compound	symmetry	theory	shear modulus G [GPa]	elastic modulus [GPa]
Ag₃RbCs₂P₂	R3̄m, no. 166	r2SCAN+rVV10	7	19